DFT results

Compound	Space group	Case	Theory	Remark	Result
tungsten molybdenum nitride (WMo2N3)	P-6m2	-2% uniaxial strain along [0001]	SevenNet-l3i5 (machine-learned potential)	-	atomic volume 10.2 Å3/atom
WZ indium phosphide	-	-	PET-MAD-S 1.6+D3(BJ) (machine-learned potential)	-	lowest zone-centre optic mode frequency (negative when imaginary) 52.57 cm-1
Na2Li2OTe	R-3m	-	MACE-MPA-0 (machine-learned potential)	-	elastic stiffness constant C11 0.33 GPa; elastic stiffness constant C12 40.51 GPa; elastic stiffness constant C13 25.90 GPa; elastic stiffness constant C33 56.33 GPa; elastic stiffness constant C44 22.90 GPa
iron cobalt silicide (FeCoSi4)	R-3m	+1.2% uniaxial strain along [1-100]	vdW-DF	-	atomic volume 13.6 Å3/atom
h-BN	P63/mmc	-	r2SCAN+rVV10	doubtful	reciprocal of the direction-averaged inverse hole effective mass 0.965 mₑ
Ru-Ni-Co compound RuNiCo	P3m1	-	MACE-MPA-0 (machine-learned potential)	-	formation enthalpy 0.16 eV atom⁻¹
ordered In0.5Al0.5As	Pmn21	-	GGA-PBE	-	atomic volume 26.6 Å3/atom
lead hafnium tin oxide (Pb2HfSnO6)	P4/mmm	-	GGA-PBE	-	formation enthalpy -1.93 eV atom⁻¹
In5GaAl2N8	Cm	-3.6% biaxial strain in the (001) plane	r²SCAN	-	computed smallest direct gap 0.920 eV
HfTiN	Pmn21	+1.6% uniaxial strain along [010]	GGA-PBE	-	atomic volume 14.0 Å3/atom
Cs2TiF6	P-3m1	+1.5% biaxial strain in the (0001) plane	PBE0	-	computed smallest direct gap 7.955 eV
zirconium tribromide (ZrBr3)	P63/mcm	+2.4% biaxial strain in the (11-20) plane	optB88-vdW	-	atomic volume 31.9 Å3/atom
In7P6As	R3m	-	GGA-PBEsol	-	lattice constant a 4.178 Å; lattice parameter c 71.64 Å; theoretical density 4.896 g/cc; average nearest-neighbor distance 2.551 Å; shortest bond length from P to its first coordination sphere 2.543 Å; distance from phosphorus to the furthest atom in its first coordination sphere 2.553 Å
rock-salt PbTe	Fm-3m	-0.75% uniaxial strain along [111]	GGA-PBE	-	strain energy 0.236 meV per atom; uniaxial stress (tension positive) -0.280 GPa
TaHf2Si3C6	P3m1	-	PET-MAD-S 1.6 (machine-learned potential)	-	lowest zone-centre optic mode frequency (negative when imaginary) 42.17 cm-1
scandium tantalate (ScTaO4)	Cmmm	on the lattice of AlTaO4	GGA-PBE	without LO-TO splitting	maximum zone-center phonon frequency (no LO-TO splitting) 947 cm-1